compound  symmetry  method  Reuss bulk modulus at 300 K from a machine-learning interatomic potential [GPa]
trigonal lanthanum titanium niobium oxide LaTiNbO6  P3, no. 143  PET-OMat, Reuss's bound at 300 K (on a structure that the potential relaxed and DFT didn't)  117
orthorhombic tungsten monophosphide  -  PET-OMAD, Reuss's bound at 300 K (on a structure that the potential relaxed and DFT didn't)  205
cubic intermetallic Ho2TcIn  Fm-3m, no. 225  a learned potential, Reuss's bound at 300 K, on a structure that the potential relaxed and DFT didn't  89.4